fischesserite AuAg$_3$Se$_2$, bismuth substituting for selenium, doped with 12.5% bismuth by SG4 -> calculated HOMO-LUMO gap 0.000 eV
trigonal MoW$_3$Ta$_2$N$_6$ [#156], neutral missing molybdenum atom, simulation box of 48 atoms by DFT-HSE06 -> average DOS within approximately ±0.4 eV of the Fermi level 0.342 states/eV per atom
rhombohedral InAu$_3$CuSb [#160] by DFT (LDA) -> average DOS within approximately ±0.4 eV of the Fermi level 0.302 states/eV per atom
SrCa3Rh [R-3m], Zr substituting for Ca, 1 in 21 by DFT-HSE06 -> substitutional energy 0.50 eV